First-principles data

Calculations on a neutral In-site vacancy (site 1 of 2) in In3Sc2YN6 in P4/mmm (48-atom supercell) with DFT (r2SCAN) (remark: doubtful: the moment doesn't fit the electron count, so bands are partly filled on this k-mesh) yield a net spin moment of the cell of 0.871 μB and a largest spin moment on one atom of 0.115 μB.

With r2SCAN+rVV10, we obtain for a neutral Ga-site vacancy (site 2 of 3) in Al2Ga5InN8 in C222 (32-atom supercell) a net spin moment of the cell of 3 μB and a largest spin moment on one atom of 0.599 μB.

With AM05, we obtain for a neutral P-site vacancy (site 3 of 7) in AlGa2In4P7 in R3m (42-atom supercell) (remark: doubtful) a net spin moment of the cell of 0.455 μB and a largest spin moment on one atom of 0.087 μB.

Calculations on Te substituting for I (next to 2 Ca and 1 Sr) in a sheet of Sr2CaI6 (1 in 18) with r2SCAN+rVV10 yield a net spin moment of the cell of 1 μB and a largest spin moment on one atom of 0.591 μB.

Calculations on a Ni-on-Mg substitution in zincblende magnesium selenide (1 out of 27) with vdW-DF-C09 yield a net spin moment of the cell of 2 μB and a largest spin moment on one atom of 1.364 μB.

Calculations on a Br-on-O substitution in IrSr4O6 in R-3c (1 out of 24) with DFT (PBEsol) yield a net spin moment of the cell of 3 μB and a largest spin moment on one atom of 0.472 μB.

Calculations on a neutral As vacancy (site 2 of 2) in Al7P5As2 in R3m (56-atom cell) with r2SCAN+D4 (remark: doubtful: the moment doesn't fit the electron count, so bands are partly filled on this k-mesh) yield a net spin moment of the cell of 0.778 μB and a largest spin moment on one atom of 0.056 μB.

Calculations on O substituting for N (site 4 of 5) in ScAl4N5 in Cm (1 in 15) with DFT (PBEsol) (remark: doubtful) yield a net spin moment of the cell of 0.251 μB and a largest spin moment on one atom of 0.031 μB.